Calculated properties

r²SCAN run on tetragonal RhNi4Ca2Ge3 (P-4m2) finished: shortest Ni–Ge distance = 2.34 Å, shortest Ni–Rh distance = 2.43 Å, shortest Ca–Ni distance = 3.04 Å
HSE06 run on NH4NiWSe4 (P1) finished: calculated energy gap = 1.68 eV
r²SCAN run on rhombohedral Al2AgCa (R-3m) finished: plasma frequency = 4.36 eV, Fermi velocity vF (rms) = 6.33 ×10⁵ m/s, ρ·λ = 17.9 ×10⁻¹⁶ Ω m², plasma frequency along the direction where it is lowest = 3.72 eV, ωp,max = 4.65 eV, ρλ product along the best axis = 16.4 ×10⁻¹⁶ Ω m²
r2SCAN+rVV10 run on triclinic C2H7O8P2Yb (P-1) finished: shortest H–O distance = 0.97 Å, shortest H–C distance = 1.09 Å, shortest C–O distance = 1.43 Å, shortest P–O distance = 1.49 Å, shortest Yb–O distance = 2.15 Å
r²SCAN run on monoclinic MoNb15O41 (C2) finished: average volume of niobium atoms by Bader partitioning = 9.3 Å^3, average volume of molybdenum atoms by Bader partitioning = 10.4 Å^3, average volume of oxygen atoms by Bader partitioning = 15.2 Å^3
r²SCAN run on orthorhombic ZrSi (Pnma) finished: σ_abs/V for a small spherical nanoparticle in water at λ = 400–700 nm = 14 μm²/μm³, σ_abs/V for a small spherical nanoparticle in water at λ = 700–1350 nm = 5.3 μm²/μm³
r²SCAN run on cubic GaCu3Ac4O12 (Im-3m) finished: absolute local spin moment on Cu including SOC = 0.76 μB
r²SCAN run on Sr2CaZn4Ga3 (P-4m2) finished: shortest Zn–Ga distance = 2.52 Å, shortest Ca–Zn distance = 2.89 Å, shortest Sr–Ga distance = 3.33 Å
r²SCAN run on orthorhombic Cu5Mg3 (Cmmm) finished: σ_abs/V for a small spherical nanoparticle in water at λ = 400–700 nm = 19 μm²/μm³, σ_abs/V for a small spherical nanoparticle in water at λ = 700–1350 nm = 1.5 μm²/μm³
r²SCAN run on hexagonal InSc4SiC2 (P-6m2) finished: CIELAB lightness L* = 77, redness (a*) = 0.00, b* coordinate in CIELAB colour space = 12, C* (CIELAB color) = 12
r²SCAN run on YNi4Au (F-43m) finished: average volume of yttrium atoms by Bader partitioning = 13.0 Å^3, average volume of nickel atoms by Bader partitioning = 12.5 Å^3, average volume of gold atoms by Bader partitioning = 20.1 Å^3
r²SCAN run on tetragonal Sr5Ge2Si (I4/mcm) finished: real part of the relative permittivity at 633 nm = 15, imaginary part of the dielectric function at 633 nm = 11